According to r2SCAN ΔSCF on HSE06 geometries, a Si atom (bonded to 1 H at 1.65 Å, 1 O at 1.72 Å and 3 Si at 2.39 to 2.43 Å; bonded to the added H; 2.1 Å into the Si from the interface) at interstitial H (charge -1; 3.1 Å into the Si from the interface) in a stack of SiO2 on Si(001) (model 2) (remark: atoms' shifts narrowly missed their lab check; one small model of the interface; the frozen core made Si's shifts 12% too large in test molecules) has a Si 2p BE shift vs. the same atom without the defect of -1.00 eV.
According to B3LYP-D4/C-PCM, the intermediate in the aqueous cleavage of the B-F bond of [B(OH)2F-F]⁻ by water (3 further explicit waters, in pure water, dissociative path; at this point: with the bond broken and nothing in its place) has a B–F(leaving group) distance of 3.442 Å.
At the B3LYP-D4/C-PCM level, the first transition state in the aqueous cleavage of the Ti-N bond of Ti(OH)3-NHTi(OH)3 (a cluster model of the oxidised surface of a nitride of Ti) by HCl (3 further explicit waters, etchant at 1 mol/L, its parts already together, a path on which the metal first binds the new group; at this point: Ti-Cl forms) shows a Ti–N(leaving group) distance of 2.146 Å, an absolute value of the imaginary frequency of 133 cm-1, a titanium–chlorine separation along the forming bond of 2.983 Å and a bond angle between the attacking and departing groups of 83 deg.
According to rev-vdW-DF2 + harmonic transition-state theory, outward diffusive transport of B at the mixed Ni–Si termination of NiSi(111) (axes b < a < c, 1.3 B atoms/nm², from its most stable site up to 2.15 Å deep to that on the surface) (remark: not checked against measurements; almost no barrier, so only a formal rate) has a log₁₀[k(200 °C)/s⁻¹] of 12.6, a log₁₀[k(300 °C)/s⁻¹] of 12.6 and a log₁₀[k(400 °C)/s⁻¹] of 12.7.
According to PBE0-D3(BJ)//ωB97X-D3(BJ), the gas-phase dissociative ionization e⁻ + SiMe3(NEt2) → SiMe2(NEt2)⁺ + CH3 + 2 e⁻ (remark: not checked against measurements) has a 0 K thermochemical threshold energy of 9.06 eV.
According to LAK + Landauer transport, the fcc Cu(001) / Al-terminated L12 Al3Sc(001) junction (bottom-up sequence, lattice matching 13:5 (surface cells), largest strain 0.1%, in-plane rotation of close-packed rows 15° per successive crystal) (remark: the same calculation in r2SCAN missed its lab check on sharp joins of pure metals; an idealized interface) has a RA of 1.76 fΩ m², an average reflection probability R for electrons incident from the lower Cu side of 70.5 %, a mean electron reflection probability, upper Al₃Sc side of 43.6 % and a Landauer conductance per unit area of 0.3245 ×10¹⁵ S/m².
At the PBE0-D3(BJ) level, the gas-phase reaction SiH3(tBu) → SiH4 + Me2C=CH2 (remark: not checked against measurements) shows an enthalpy change of the reaction at 298 K of 107.8 kJ mol⁻¹ and a reaction entropy at a temperature of 298 K and a pressure of 1 bar of 153 J/(mol K).
According to DFT-r2SCAN, a substitutional Zr impurity at the In site in ZnInGaO₄ (indium gallium zinc oxide) [R3m] has a zirconium Bader net charge at a total defect charge of +1 of 2.70 e.